Computed values

the reaction HI* → H* + I* on Ir(111) precovered with 2.9 CH2CHCH2 per nm², 1.03 nm² cell / RPBE//rev-vdW-DF2 (remark: not checked against measurements; an adsorbed state may be short-lived) / reaction energy (each species adsorbed separately) -1.02 eV